Calculated properties

Formula; Space group; Case; Method; Remark; Total spin magnetic moment of the cell [μB]; Maximum local spin moment [μB]
B1 AlN; -; point defect Au(Al), 1 in 16; r2SCAN meta-GGA; -; 2; 0.790
monoclinic ZnMoO₄; -; point defect Rh(Zn), 1 in 4; HLE16; -; 1.001; 0.419
Pb₂Bi₂S₃Po₂; #164; neutral point defect Hᵢ, 36-atom cell; r2SCAN meta-GGA; doubtful: the cell's symmetry or starting geometry may have kept it from a lower structure; 1; 0.604
Na₂CdSnCl₆; #146; point defect S(Cl) (site 1 of 2), 1 in 24; r²SCAN+D3(BJ)-ATM; -; 1; 0.232
Fr₂Na₃Br₅; #12; neutral point defect V(Na) (6-fold site), 30-atom cell; DFT (PBEsol); -; 0.933; 0.149
wurtzite ZnO; P63mc; Na substituting for Zn, 1 in 18; HSE06 hybrid DFT; doubtful; 0.250; 0.030
zinc-blende ZnS; F-43m; Mn substituting for Zn, 1 in 16; DFT-LDA; -; 5.001; 4.141
Ba3SiO5; I4/mcm; Ag substituting for Si, 1 in 4; r2SCAN meta-GGA; -; 1; 0.239